DFT results

Sn<sub>2</sub>Ag<sub>3</sub>Au<sub>3</sub> in Pm by DFT (PBEsol) => average volume per atom 18.8 Å3/atom
NaH2N in I-4 by DFT (PBEsol) => ΔH<sub>f</sub> -0.41 eV atom⁻¹; vs expt.: NaH2N (Fddd): formation enthalpy -123.8 kJ/mol (298.15 K)
ordered Sn<sub>0.5</sub>Ge<sub>2.5</sub>N<sub>4</sub> in R-3m, ε<sub>biax</sub> = -0.8% in the (11-20) plane by r2SCAN meta-GGA => effective mass of electrons 0.20 m₀
Pt<sub>6</sub>FeMn in P4/mmm, ε<sub>biax</sub> = +1.6% in the (100) plane by DFT (PBEsol) => magnetic moment per atom 1.10 Bohr magnetons per atom